Calculated properties

According to r2SCAN ΔSCF on r2SCAN+rVV10 geometries, an O atom (in C9H24N3O3Zr; bonded to 2 O) of the adsorbed product of the step O-Zr(NEtMe)3* + O3 → O-Zr(NEtMe)2(NMeCHMe-OOOH)* (earlier: Zr(NEtMe)4 binds at O-H and loses NEtMe as HNEtMe) on α-cristobalite SiO2(101) slab with single (Q3) silanols at a coverage of 4.9 nm⁻² (coverage 0.61 × 10¹⁴ cm⁻²) (remark: not checked against measurements; the product may have lower forms; less sure, as electrons probably drifted into a level that the hole pulls down) has a core-level O 1s binding-energy shift relative to O bonded to 2 O in gaseous O3 of -7.07 eV and a final-state relaxation contribution to the O 1s core-level shift, referenced to O bonded to 2 O in the free O3 molecule of -2.67 eV. According to r2SCAN ΔSCF on r2SCAN+rVV10 geometries, an O atom (bonded to C; O-C 1.15 Å) of intact adsorbed Mo(CO)6 on hexagonal La2O3 with a bare (0001) surface (coverage 0.83 × 10¹⁴ cm⁻²) (remark: not checked against measurements; a bond of the surface opens; a little less sure, as it converged slowly) has a core-level O 1s binding-energy shift relative to O bonded to C in gaseous hexacarbonylmolybdenum of -2.42 eV and a final-state (screening) part of the O 1s shift (relative to O bonded to C in gaseous hexacarbonylmolybdenum) of -1.05 eV. At the PBEsol ΔSCF on HSE06 geometries level, an O atom (bonded to 4 Hf at 2.08 to 2.25 Å; 2.6 Å from the defect's centre; 5.1 Å into the monoclinic HfO2 from the interface) at an O vacancy (charge -2; 5.9 Å into the monoclinic HfO2 from the interface) in a stack of m-HfO2(001) on a-SiO2 (remark: atoms' shifts narrowly missed their lab check; one small model of the interface) shows an EB(O 1s) − mean EB(O 1s, interior of defect-free monoclinic HfO2) of -0.02 eV, an initial-state contribution to the O 1s core-level shift relative to the average line inside defect-free monoclinic HfO2 of 0.10 eV and a screening part of the O 1s XPS chemical shift, measured from the mean line position within the monoclinic HfO2 with the defect absent of -0.12 eV. According to HSE06 ΔSCF on r2SCAN geometries, an O atom (neighbours Ga at 1.89 Å (which has 4 O), Ga at 1.92 Å (4 O), Ga at 1.93 Å (5 O); 2.17 Å from the defect) at an O vacancy holding one H (charge +1; as H on metal; the missing O was bonded to 3 Ga; nearest metals Ga at 1.9 Å, Ga at 2.0 Å, Ga at 2.4 Å, Ga at 2.8 Å and Ga at 3.6 Å) in amorphous Ga2O3 (remark: not checked against measurements; a learned potential made the glass; without the cell's charged background, about 0.2 eV higher per unit of positive charge) has an O 1s BE shift vs. mean O BE of the defect-free film of 0.35 eV.